First-principles data

TiRuAl2 [P4/mmm, no. 123] by MS2 -> electronic density of states near the Fermi level (within about 0.2 eV) 0.774 states/eV per atom, mean carrier speed at the Fermi energy 3.471 10⁵ m/s
ZrHf2W [P4/mmm, no. 123] by PBEsol -> electronic density of states near the Fermi level (within about 0.2 eV) 1.419 states/eV per atom, mean carrier speed at the Fermi energy 3.789 10⁵ m/s, Hill shear modulus 48.37 GPa, Young's modulus (Voigt–Reuss–Hill average) 128.8 GPa, second-order elastic constant C11 202.6 GPa, second-order elastic constant C12 96.30 GPa
HfRhIrSn [F-43m] by PBEsol -> electronic density of states near the Fermi level (within about 0.2 eV) 0.766 states/eV per atom, mean carrier speed at the Fermi energy 3.498 10⁵ m/s, directionally averaged bare plasma frequency 4.055 eV, direction-averaged ρλ 11.87 10⁻¹⁶ Ω m²
Sc2RhNi [P4/mmm, no. 123] by PBEsol -> electronic density of states near the Fermi level (within about 0.2 eV) 0.502 states/eV per atom, mean carrier speed at the Fermi energy 4.962 10⁵ m/s
tetragonal Pt2Si by MGGAC -> electronic density of states near the Fermi level (within about 0.2 eV) 0.238 states/eV per atom, mean carrier speed at the Fermi energy 11.07 10⁵ m/s
Sc3O [P6_3/mcm, no. 193] by HSE06 -> electronic density of states near the Fermi level (within about 0.2 eV) 0.557 states/eV per atom
Ta3V [P2/m] by r2SCAN -> electronic density of states near the Fermi level (within about 0.2 eV) 1.435 states/eV per atom, mean carrier speed at the Fermi energy 3.724 10⁵ m/s, directionally averaged bare plasma frequency 7.219 eV, direction-averaged ρλ 4.922 10⁻¹⁶ Ω m²
BaGe2 [P-3m1, no. 164] by r2SCAN+rVV10 -> electronic density of states near the Fermi level (within about 0.2 eV) 0.106 states/eV per atom
GaAlAsBi [R3m, no. 160] by vdW-DF-cx -> electronic density of states near the Fermi level (within about 0.2 eV) 0.069 states/eV per atom
Ti2GaGe3 [Amm2, no. 38], +0.8% biaxial strain in the (001) plane by PBEsol -> electronic density of states near the Fermi level (within about 0.2 eV) 0.325 states/eV per atom, strain-induced change in total energy 1.901 meV per atom, average in-plane stress (tensile positive) 2.330 GPa
Ba2AgAuSb2 [P-6m2, no. 187] by HSE06 -> electronic density of states near the Fermi level (within about 0.2 eV) 0.015 states/eV per atom
CaRuGa2 [P4/mmm, no. 123] by HSE06 -> electronic density of states near the Fermi level (within about 0.2 eV) 0.279 states/eV per atom, mean carrier speed at the Fermi energy 6.826 10⁵ m/s, Hill shear modulus 60.10 GPa, Young's modulus (Voigt–Reuss–Hill average) 147.8 GPa, second-order elastic constant C11 175.8 GPa, second-order elastic constant C12 56.82 GPa
TaVMoIr [F-43m, no. 216] by PBEsol+SOC -> electronic density of states near the Fermi level (within about 0.2 eV) 0.953 states/eV per atom
TaCo2Al [P4/mmm, no. 123] by WC -> electronic density of states near the Fermi level (within about 0.2 eV) 0.703 states/eV per atom, mean carrier speed at the Fermi energy 3.827 10⁵ m/s
ordered ZrTa0.5Nb0.5Ge [Immm, no. 71], +1.5% biaxial strain in the (001) plane by r2SCAN -> electronic density of states near the Fermi level (within about 0.2 eV) 0.464 states/eV per atom, strain-induced change in total energy 8.271 meV per atom, average in-plane stress (tensile positive) 4.527 GPa
ScPdGa [P-6m2, no. 187] by WC -> electronic density of states near the Fermi level (within about 0.2 eV) 0.578 states/eV per atom, mean carrier speed at the Fermi energy 4.460 10⁵ m/s
Ta2NbC2 [C2/c, no. 15] by HSE06 -> electronic density of states near the Fermi level (within about 0.2 eV) 0.289 states/eV per atom
Au2AgNiIn2 [P-4m2] by PBEsol+SOC -> electronic density of states near the Fermi level (within about 0.2 eV) 0.531 states/eV per atom
Cu2Co2PtNi [P4/mmm, no. 123] by PBEsol -> electronic density of states near the Fermi level (within about 0.2 eV) 1.143 states/eV per atom, spin polarization near the Fermi level -67.91 %, Hill shear modulus 95.51 GPa, Young's modulus (Voigt–Reuss–Hill average) 249.0 GPa, second-order elastic constant C11 370.8 GPa, second-order elastic constant C12 116.6 GPa
AgCu2GaO4 [I-42m] by PBEsol -> electronic density of states near the Fermi level (within about 0.2 eV) 0.401 states/eV per atom, spin polarization near the Fermi level -3.83 %, Hill shear modulus 26.47 GPa, Young's modulus (Voigt–Reuss–Hill average) 74.05 GPa, second-order elastic constant C11 223.3 GPa, second-order elastic constant C12 169.5 GPa
NaCl-type InAs, -1% biaxial strain in the (001) plane by vdW-DF3-opt2 -> electronic density of states near the Fermi level (within about 0.2 eV) 0.577 states/eV per atom, mean carrier speed at the Fermi energy 8.391 10⁵ m/s, strain-induced change in total energy 2.676 meV per atom, average in-plane stress (tensile positive) -1.744 GPa
SrPd2In5 [C2/m, no. 12], on the lattice of SrCu2In5 by PBEsol -> electronic density of states near the Fermi level (within about 0.2 eV) 0.314 states/eV per atom
L12 TiPt3 [Pm-3m] by r2SCAN -> electronic density of states near the Fermi level (within about 0.2 eV) 0.353 states/eV per atom, mean carrier speed at the Fermi energy 2.838 10⁵ m/s
NbTiSi2 [Amm2, no. 38] by SG4 -> electronic density of states near the Fermi level (within about 0.2 eV) 0.588 states/eV per atom, mean carrier speed at the Fermi energy 3.880 10⁵ m/s, directionally averaged bare plasma frequency 4.375 eV, direction-averaged ρλ 11.71 10⁻¹⁶ Ω m²